crystal	functional	remark	trap level Et − Ev (1+/0) [eV]	donor ionization energy (1+/0) [eV]	position of the +1/0 defect transition level relative to E_vac [eV]
chlorine atom replacing sulfur in a free-standing 1T-SnS2 monolayer	r2SCAN+rVV10 with spin–orbit coupling	a shallow level, mostly set by the cell's size; depends on the cell's size; such values missed their lab check	1.56	0.39	-5.55